Calculations on SiO2 in P6222 with MS2 (remark: doubtful: it includes the strain energy of another functional's geometry) yield a relative total energy (P3221 phase taken as zero) of 9.74 meV per atom.
Calculations on elemental selenium (Se) in R-3 with r2SCAN+D3(BJ) yield a relative total energy (P3221 phase taken as zero) of 24.71 meV per atom.
Calculations on rocksalt mercuric telluride in Fm-3m with PBE+D3(BJ) (remark: doubtful: it includes the strain energy of another functional's geometry) yield a relative total energy (P3221 phase taken as zero) of 25.77 meV per atom.